Calculations on H interstitial in amorphous Ga-Zn-O (Ga:Zn = 1:1) (mean over sites) with HSE06 (relaxed in HSE06) (remark: a learned potential made the glass; not checked against measurements; in r2SCAN it would probably ionise first at some sites; a larger cell would probably lower r2SCAN's barrier at some sites) yield a ΔE‡ of the lowest-barrier hop from H on metal to hydroxyl, defect charge -1 of 1.41 eV.

With HSE, we obtain for interstitial H2 in amorphous In-Ga-O (In:Ga = 3:1) (mean over sites beside voids) (remark: a learned potential made the glass; not checked against measurements) a minimum ΔE‡ for H2 → M–H + OH in one hop (charge state 0) of 0.61 eV and a lowest single-hop migration barrier of H2 in charge state 0 of 0.75 eV.

Calculations on hydrogen interstitial (H_i) in a-In-Ga-Zn-O with In:Ga:Zn = 1:3:2 (mean over sites) with DD-PBE0 (remark: a learned potential made the glass; not checked against measurements; in r2SCAN it would probably ionise first at some sites; a larger cell would probably lower r2SCAN's barrier at some sites) yield a ΔE‡ of the lowest-barrier hop from H on metal to hydroxyl, defect charge -1 of 1.14 eV.

Calculations on an O vacancy holding one H in amorphous In-Ga oxide (In:Ga = 2:1) (mean over 3 sites with 1 In + 2 Ga around the site) with HSE (remark: a learned potential made the glass; not checked against measurements; in r2SCAN it would probably ionise first at some sites) yield a lowest elementary-step migration energy of metal-bound H to another metal, charge +1 of 1.07 eV and a ΔE‡ of the lowest-barrier hop from H on metal to hydroxyl, defect charge +1 of 1.27 eV.

Calculations on one H atom captured in an O vacancy in a-InGaZnO_x (In:Ga:Zn = 2:1:1) (mean over 3 sites with 1 In + 2 Ga around the site) with HSE (remark: a learned potential made the glass; not checked against measurements) yield a ΔE‡ of the lowest-barrier hop from H on metal to hydroxyl, defect charge +1 of 1.02 eV and a lowest elementary-step migration energy of metal-bound H to another metal, charge +1 of 1.30 eV.

Calculations on an interstitial H2 molecule in a-InGaZnO of composition In:Ga:Zn = 1:3:6 (mean over sites beside voids) with HSE06 (relaxed in HSE06) (remark: a learned potential made the glass; not checked against measurements) yield a minimum ΔE‡ for H2 → M–H + OH in one hop (charge state 0) of 0.51 eV and a lowest single-hop migration barrier of H2 in charge state 0 of 0.96 eV.

With HISS, we obtain for a V_O+2H complex in a-InZnO (In:Zn = 2:1) (mean over sites) (remark: a learned potential made the glass; not checked against measurements; in r2SCAN it would probably ionise first at some sites) a lowest elementary-step migration energy of metal-bound H to another metal, charge 0 of 1.02 eV.

Calculations on interstitial H in amorphous InGaZnO4 (cooled at 3 K/ps) (mean over sites) with HSE (remark: a learned potential made the glass; not checked against measurements; in r2SCAN it would probably ionise first at some sites) yield a lowest elementary-step migration energy of metal-bound H to another metal, charge -1 of 0.69 eV.

Calculations on an interstitial H2 molecule in a-InGaZnO of composition In:Ga:Zn = 5:1:3 (mean over sites beside voids) with HSE06 (relaxed in HSE06) (remark: a learned potential made the glass; not checked against measurements) yield a minimum ΔE‡ for H2 → M–H + OH in one hop (charge state 0) of 0.43 eV and a lowest single-hop migration barrier of H2 in charge state 0 of 1.20 eV.

Calculations on an O vacancy holding two H in amorphous In-Ga-Zn oxide (In:Ga:Zn = 1:1:4) (mean over sites) with HISS (remark: a learned potential made the glass; not checked against measurements) yield a lowest single-step E_a (2 M–H → M–H + O–H, q = 0) of 1.77 eV and a lowest elementary-step migration energy of metal-bound H to another metal, charge 0 of 0.83 eV.

With HSE, we obtain for an O vacancy in amorphous Ga-Zn oxide (Ga:Zn = 1:5) (mean over sites) (remark: a learned potential made the glass; not checked against measurements) a smallest single-jump barrier for the vacancy to move, charge +2 of 0.78 eV.

Calculations on vacant O site in amorphous In–Ga–Zn oxide (In:Ga:Zn = 4:2:3) (mean over sites) with r²SCAN (remark: a learned potential made the glass; not checked against measurements) yield a smallest single-jump barrier for the vacancy to move, charge +2 of 0.58 eV.

With r²SCAN, we obtain for an O vacancy holding two H in amorphous In-Ga-Zn oxide (In:Ga:Zn = 3:1:1) (mean over sites) (remark: a learned potential made the glass; not checked against measurements) a lowest elementary-step migration energy of metal-bound H to another metal, charge 0 of 0.56 eV and a lowest single-step E_a (2 M–H → M–H + O–H, q = 0) of 1.23 eV.

Calculations on hydrogen interstitial (H_i) in a-In-Ga-Zn-O with In:Ga:Zn = 2:1:3 (mean over sites) with HSE (remark: a learned potential made the glass; not checked against measurements) yield an E_m,min for one proton hop to another O, q = +1 of 0.55 eV.

With DD-PBE0, we obtain for interstitial H2 in amorphous In-Zn-O (In:Zn = 1:2) (mean over sites beside voids) (remark: a learned potential made the glass; not checked against measurements) a minimum ΔE‡ for H2 → M–H + OH in one hop (charge state 0) of 0.40 eV and a lowest single-hop migration barrier of H2 in charge state 0 of 1.12 eV.

Calculations on a V_O+2H complex in a-InGaO (In:Ga = 1:1) (mean over sites) with HISS (remark: a learned potential made the glass; not checked against measurements; a larger cell would probably lower r2SCAN's barrier at some sites) yield a lowest activation energy E_a for forming H2 from two metal–hydrogen bonds in one step (charge 0) of 1.73 eV.

With r²SCAN, we obtain for H interstitial in amorphous In-Ga-O (In:Ga = 1:2) (mean over sites) (remark: a learned potential made the glass; not checked against measurements; in r2SCAN it would probably ionise first at some sites) a lowest elementary-step migration energy of metal-bound H to another metal, charge -1 of 0.90 eV.

With HSE06 (relaxed in HSE06), we obtain for two H sitting in one O vacancy of amorphous In-Ga-Zn oxide having In:Ga:Zn = 2:3:1 (mean over sites) (remark: a learned potential made the glass; not checked against measurements; in r2SCAN it would probably ionise first at some sites; a larger cell would probably lower r2SCAN's barrier at some sites) a lowest activation energy E_a for forming H2 from two metal–hydrogen bonds in one step (charge 0) of 1.43 eV.

Calculations on one H atom captured in an O vacancy in a-InGaZnO_x (In:Ga:Zn = 4:1:1) (mean over sites) with HSE06 (relaxed in HSE06) (remark: a learned potential made the glass; not checked against measurements; in r2SCAN it would probably ionise first at some sites) yield a ΔE‡ of the lowest-barrier hop from H on metal to hydroxyl, defect charge +1 of 1.22 eV and a lowest elementary-step migration energy of metal-bound H to another metal, charge +1 of 1.58 eV.

With HSE, we obtain for a V_O filled by one H in amorphous In-Zn-O, In:Zn = 1:5 (mean over 5 sites with 1 In + 3 Zn around the site) (remark: a learned potential made the glass; not checked against measurements; in r2SCAN it would probably ionise first at some sites) a ΔE‡ of the lowest-barrier hop from H on metal to hydroxyl, defect charge +1 of 1.35 eV.

Calculations on oxygen vacancy in amorphous In–Ga–O (In:Ga = 1:5) (mean over sites) with HSE (remark: a learned potential made the glass; not checked against measurements) yield a smallest single-jump barrier for the vacancy to move, charge +2 of 0.70 eV.

With HSE06 (relaxed in HSE06), we obtain for interstitial H in amorphous In-Ga-Zn oxide (In:Ga:Zn = 3:2:1) (mean over sites) (remark: a learned potential made the glass; not checked against measurements; only 14 of 32 sites gave a value; in r2SCAN it would probably ionise first at some sites; a larger cell would probably lower r2SCAN's barrier at some sites) a ΔE‡ of the lowest-barrier hop from H on metal to hydroxyl, defect charge -1 of 0.93 eV.

With r²SCAN, we obtain for a V_O+2H complex in a-InZnO (In:Zn = 1:1) (mean over sites) (remark: a learned potential made the glass; not checked against measurements) a lowest elementary-step migration energy of metal-bound H to another metal, charge 0 of 0.65 eV.

With r²SCAN, we obtain for two H sitting in one O vacancy of amorphous In-Ga-Zn oxide having In:Ga:Zn = 3:1:2 (mean over sites) (remark: a learned potential made the glass; not checked against measurements; in r2SCAN it would probably ionise first at some sites) a lowest elementary-step migration energy of metal-bound H to another metal, charge 0 of 0.78 eV.

With HSE, we obtain for vacant O site in amorphous In–Ga–Zn oxide (In:Ga:Zn = 1:4:1) (mean over 8 sites with 1 In + 2 Ga around the O site) (remark: a learned potential made the glass; not checked against measurements) a smallest single-jump barrier for the vacancy to move, charge +2 of 0.68 eV.

Calculations on an O vacancy in amorphous Ga-Zn oxide (Ga:Zn = 2:1) (mean over sites) with DD-PBE0 (remark: a learned potential made the glass; not checked against measurements; in r2SCAN it would probably ionise first at most sites; a larger cell would probably lower r2SCAN's barrier at some sites) yield a smallest single-jump barrier for the vacancy to move, charge 0 of 1.99 eV.

With DD-PBE0, we obtain for an interstitial H2 molecule in amorphous In-Zn oxide (In:Zn = 5:1) (mean over sites beside voids) (remark: a learned potential made the glass; not checked against measurements) a minimum ΔE‡ for H2 → M–H + OH in one hop (charge state 0) of 0.71 eV and a lowest single-hop migration barrier of H2 in charge state 0 of 0.86 eV.

Calculations on vacant O site in amorphous In–Ga–Zn oxide (In:Ga:Zn = 1:1:2) (mean over sites) with HSE06 (relaxed in HSE06) (remark: a learned potential made the glass; not checked against measurements) yield a smallest single-jump barrier for the vacancy to move, charge +2 of 0.69 eV.

Calculations on interstitial H in amorphous In-Ga-Zn oxide (In:Ga:Zn = 2:2:1) (mean over 3 sites with 1 Ga + 1 Zn around the hydroxyl's O) with HSE (remark: a learned potential made the glass; not checked against measurements) yield an E_m,min for one proton hop to another O, q = +1 of 0.76 eV.

Calculations on hydrogen interstitial (H_i) in a-In-Ga-Zn-O with In:Ga:Zn = 5:1:6 (mean over sites) with r²SCAN (remark: a learned potential made the glass; not checked against measurements) yield an E_m,min for one proton hop to another O, q = +1 of 0.58 eV.

Calculations on two H sitting in one O vacancy of amorphous In2O3 (mean over sites) with HSE (remark: a learned potential made the glass; not checked against measurements; in r2SCAN it would probably ionise first at some sites) yield a lowest single-step E_a (2 M–H → M–H + O–H, q = 0) of 1.21 eV and a lowest elementary-step migration energy of metal-bound H to another metal, charge 0 of 0.70 eV.

Calculations on two H sitting in one O vacancy of amorphous In-Ga-Zn oxide having In:Ga:Zn = 10:1:1 (mean over sites) with DD-PBE0 (remark: a learned potential made the glass; not checked against measurements; in r2SCAN it would probably ionise first at some sites) yield a lowest elementary-step migration energy of metal-bound H to another metal, charge 0 of 0.97 eV.